- silicon–carbon bond scission by the OH⁻ ion in water for SiC or SiCO modeled as the cluster SiF3-CH2SiH3, 3 further explicit waters, etchant at 1 mol/L, associative path: DLPNO-CCSD(T)/CBS//B3LYP-D4 plus ωB97M-V/SMD solvation (remark: this method missed its lab check; the change with temperature is unreliable) log10 of the Eyring rate per bond in s⁻¹ (80 °C, 1 mol/L of etchant) -8.9
- F⁻-induced cleavage of the Ge–O bond in a Ge(OH)3-OSi(OH)3 cluster representing the oxide of SiGe in water, 3 further explicit waters, etchant at 1 mol/L, associative path: r²SCAN-D4/SMD//B3LYP-D4 (remark: this method missed its lab check; the change with temperature is unreliable) log10 of the Eyring rate per bond in s⁻¹ (80 °C, 1 mol/L of etchant) 4.4
- Si–N bond cleavage in Si(CH3)(OH)2-NHSiH3 (a cluster model of SiCN) by F⁻ in aqueous solution, 3 further explicit waters, etchant at 1 mol/L, associative path: ωB97M-V/C-PCM//B3LYP-D4 (remark: this method missed its lab check; the change with temperature is unreliable; ωB97M-V's Si-N barriers are far below those from measured etch rates) log10 of the Eyring rate per bond in s⁻¹ (80 °C, 1 mol/L of etchant) -0.2
- the aqueous cleavage of the Si-Si bond of SiH3-SiH3 (a cluster model of silicon) by water (helped by HF), 3 further explicit waters, etchant at 1 mol/L, direct path with no adduct: ωB97M-V/C-PCM//B3LYP-D4 (remark: this method missed its lab check; the change with temperature is unreliable) log10 of the Eyring rate per bond in s⁻¹ (80 °C, 1 mol/L of etchant) -10.3